crystal  space group  case  functional  distance between the Be-Se neighbours that the load stretches most (at 38.5% shear strain) [Å]  distance between the Be-Se neighbours that the load stretches most (at 42% shear strain) [Å]  distance between the Be-Se neighbours that the load stretches most (at 43.8% shear strain) [Å]  distance between the Be-Se neighbours that the load stretches most (at 44.6% shear strain) [Å]
BeSe  F-43m  (111)[11-2] shear loading, all other σ_ij = 0  r²SCAN  2.366  2.397  2.433  2.465